## ScRh3B4 (space group P63/m), neutral Sc vacancy, 32-atom cell, from the pure elements
DFT (PBEsol) results
formation energy: 4.73 eV

## Ba₂Pt₅Ga₄ (space group Fmmm, no. 69), substitutional Cd on the Ga site (CdGa), 1 out of 12
r2SCAN+SOC results
remark: doubtful: it includes the strain energy of another functional's geometry
ΔE_sub: 0.79 eV